Simulation summary

RbNaLiAsCl6 [R3] was studied in hybrid DFT (HSE06), where its volume equals 29.6 Å³/atom.
NiCu₄Al₂ [R3m, #160] was studied in MACE-MPA-0 (machine-learned potential), where its shear modulus (Hill average) equals 47.61 GPa, its Young's modulus (Hill average) equals 126.6 GPa, its elastic constant C11 equals 190.6 GPa, its elastic constant C12 equals 86.22 GPa, its elastic constant C13 equals 79.98 GPa and its elastic constant C33 equals 248.6 GPa.
Within vdW-DF-cx, the (001) facet of Ta₂MoO₆ [P4₂/mnm, #136] (17.0 Å film) is found to have a calculated band gap of 0.00 eV.
Within optPBE-vdW, the (112̄0) facet of AuGaS₂ [R3̄m, #166] (7.2 Å film) (remark: doubtful: it includes the strain energy of another functional's geometry) is found to have a surface energy of 0.23 J/m2.
In experiments on VSi2 (P6222), the formation enthalpy is -30 kcal/mol (298 K). Within DFT-PBEsol, VSi₂ (vanadium disilicide) [Fddd, #70] (remark: doubtful: the cell's symmetry or starting geometry may have kept it from a lower structure) is found to have a formation energy of -0.24 eV/atom.
V_Al (q = 0) (next to 3 As and 1 P) in Al₂PAs [Pca2₁, #29] (32-atom cell, from the pure elements) was studied in TM (remark: doubtful: it includes the strain energy of another functional's geometry), where its formation energy equals 3.15 eV.
In_Au (q = 0) (next to 6 Au, 1 In, 3 Mg and 4 Sc) in MgSc₂Au₄In [R3̄m, #166] (32-atom cell, from the pure elements) was studied in r²SCAN+SOC (remark: doubtful: it includes the strain energy of another functional's geometry), where its formation energy equals 0.77 eV.
Within HSE06+D3(BJ), Zr2WMoS8 [Pmm2] is found to have a density of states within about 0.4 eV of the Fermi level of 0.314 states/eV per atom.
Within hybrid DFT (HSE06), the (010) facet of VNiGe [Pnma, #62] (7.2 Å film) is found to have a density of states within about 0.2 eV of the Fermi level of 0.304 states/eV per atom, a spin polarisation near the Fermi level of 18.80 % and a largest spin moment on one atom of 2.374 μB.
Within DFT-PBEsol, V_B (q = 0) (site 3 of 3) in GaBPSb [Cm, #8] (24-atom cell, from the pure elements) is found to have a formation energy of 0.01 eV.
Sn₅O₆ [P2₁/c, #14] was studied in DFT (LDA), where its calculated widest gap near the Fermi level equals 1.479 eV and its calculated gap between filled and empty levels equals 1.479 eV.
Within HISS, Mg2Sn2GeO8 [C2/m] is found to have a calculated band gap of 5.19 eV.
Within OFR2, In₂Al₂N₃P [Pm, #6] is found to have a calculated gap between filled and empty levels of 0.000 eV.
Within PET-OMat-S (machine-learned potential), Te substituting for Sb (next to 4 Ga) in InGa4As2Sb3 [I-4m2] (1 in 15) is found to have a substitution energy of -0.24 eV.
Pd₂Ni₃ [Pm, #6] was studied in MACE-MPA-0 (machine-learned potential), where its elastic Debye temperature equals 351.1 K.
Sn_Cr (site 1 of 2) in CaCr₂HfO₆ [R3, #146] (1 in 8) was studied in DFT (r2SCAN), where its lattice constant a equals 5.323 Å, its lattice constant c equals 13.91 Å, its mean distance from the doped site to its 6 nearest neighbours equals 2.065 Å and its change in volume per atom equals 3.164 %.